Calculated properties

According to r2SCAN+rVV10//rev-vdW-DF2, MoH2Cp adsorbed on Mo(321) (remark: the same calculation in rev-vdW-DF2 missed its lab check) has a formation energy (reference species: Mo(s), CH4(g), H2(g)) of 2.72 eV.

At the LAK on r2SCAN geometries level, an In atom (bonded to 5 O; 2.12 Å from the defect) at an O vacancy (charge +2; the missing O was bonded to 3 In; nearest metals In at 2.1 Å, In at 2.2 Å, In at 2.6 Å, In at 2.7 Å and Zn at 3.6 Å) in amorphous multicomponent oxide with In, Ga and Zn cations in a mole ratio of 3:1:2 (remark: such values missed their lab check, which had only other elements; a learned potential made the glass) shows a C_Q (e²qQ/h) of ¹¹⁵In of 199 MHz.

At the r²SCAN level, an In atom (with a share of the trapped electrons; neighbours O at 2.11, 2.14, 2.24, 2.29 and 2.31 Å; nearest metal In at 2.88 Å; 1.91 Å from the defect) at an O vacancy (charge 0; the missing O was bonded to 3 In; nearest metals In at 1.3 Å, In at 1.9 Å, In at 2.5 Å, In at 3.6 Å and In at 3.6 Å) in amorphous multicomponent oxide with In, Ga and Zn cations in a mole ratio of 10:1:1 (remark: a learned potential made the glass; includes a lasting rearrangement of the glass) shows a number of s electrons gained within the atom's sphere on introducing the defect of 0.05.

At the harmonic transition-state theory on RPBE//rev-vdW-DF2 level, the dissociation step *CH3C(CH2)N → *CH3CN + *CH2 on the (111) facet of NiSi terminated by both Ni and Si (remark: the surface itself rearranges) shows a lg(k_fwd/s⁻¹) at 200 °C of -4.1, a lg(k_fwd/s⁻¹) at 300 °C of -1.1, a lg(k_fwd/s⁻¹) at 400 °C of 1.0 and a log10 of the backward rate constant in site⁻¹ s⁻¹ at 300 °C and unit coverages of 0.4.

At the RPBE//rev-vdW-DF2 level, the dissociation of adsorbed SiBrI into adsorbed SiBr and I on Si/Ti-terminated C54 TiSi2(131) (a < b < c setting) (remark: a bond is so stretched that an adsorbate may be little more than its pieces; a lower path, on which other bonds change too, may exist; the barrier may be far too high, as the path may not begin at the reactant's lowest pose; the path may not begin at the reactant's pose) shows an E_TS − E_IS, with the adsorbed reactant as initial state of 1.00 eV.

At the ωB97X-D3(BJ) level, the gas-phase oxidative addition Ni(PF3)3 + SiH2Cl2 → Ni(SiH2Cl)Cl(PF3)3 (remark: a species has a lower, rearranged form) shows a Hirshfeld (stockholder) charge of nickel in the product of -0.20 e.

At the HSE06 ΔSCF on r2SCAN+rVV10 geometries level, an N atom (bonded to 2 C and Hf, and to Si of the surface) of intact adsorbed Hf(NEtMe)4 on amorphous SiO2 bearing 4.1 OH groups per square nanometer (coverage 0.69 per nm²) (remark: not checked against measurements; one small patch, and a learned potential made the glass; the surface is metastable, as it has a lower form; at best metastable, as a reacted form is lower) shows a N 1s BE shift with respect to N attached to 2 C and one Hf in gas-phase tetrakis(ethylmethylamino)hafnium of 1.72 eV.

According to RPBE//rev-vdW-DF2, the (331) facet of CoSi2 (cobalt disilicide) (Fm-3m, cubic) (outer planes as cut: Si/Si/Co/Si at depths of 0.0/0.6/0.9/1.2 Å) (remark: not checked against measurements) has a surface energy σ (at mid-range chemical potentials) of 1.67 J m-2.

At the PBEsol on HSE06 geometries level, a Si dangling bond (backed by two Ge and one O) with Sb in place of the Si (charge 0; at the Si0.75Ge0.25/SiO2 interface at the channel's lower face; nearest its centre are Sb at 0.0 Å, O at 2.0 Å and Ge at 2.6 Å) in a stack of HfO2/SiO2 dielectric stack on the (001) surface of Si0.75Ge0.25 constrained in plane to the Si lattice constant (remark: atoms' shifts narrowly missed their lab check; one small model of the interface; the alloy is an ordered stand-in) shows an initial-state O 1s XPS shift produced by the defect at a single atomic site 2.0 Å from its center of -0.36 eV, a defect-induced ΔE_B(Ge 2p) (initial state, averaged over 2 atoms 2.6 Å from the defect center) of 0.10 eV, an initial-state Si 2p XPS shift produced by the defect at a single atomic site 3.5 Å from its center of -0.22 eV, an initial-state O 1s XPS shift produced by the defect at a single atomic site 3.8 Å from its center of 0.06 eV, an initial-state O 1s XPS shift produced by the defect at a single atomic site 4.0 Å from its center of 0.00 eV and an initial-state Si 2p XPS shift produced by the defect at a single atomic site 4.0 Å from its center of -0.03 eV.

According to RPBE ΔSCF on r2SCAN+rVV10 geometries, an F atom (bonded to Ir of the surface; one of 2 alike) of reacted F2 (split into 2 × F (on Ir)) on O-covered Ir(111) (0.25 ML, fcc sites, 2×2) (coverage 0.98 per nm²) (remark: its lab check passed, but had no case like this; other products may be lower) has a F 1s core-level binding energy (CLBE, Fermi-level reference, aligned to one measured peak) of 681.92 eV.

At the r2SCAN+rVV10 level, monoclinic (P21/c) ZrO2 with N on 1.56% of the anion sites and F on 1.56% of the anion sites (stress-free, Zr32O62NF cell) shows a tr(ε^S)/3 (static, relative) of 19.6, a smallest principal value of ε_r^S (static) of 16.2, a middle eigenvalue of the static dielectric tensor at fixed strain of 20.6 and a largest principal static ε_r at constant strain of 21.9.

According to PBEsol, the band of the Si-N stretch of NH2 bonded to Si (mixed with the motion of the slab's own bonds; one mode per cell) at the reacting site before the step N-H* + SiH2I2 → N-SiH2I* + HI on β-Si3N4(0001) with 6.0 NH2/nm² and 6.0 NH/nm² (1.5 nm² cell) (remark: not checked against measurements) has an absolute IR intensity A per cell (E-field perpendicular to the surface) of 13 km/mol.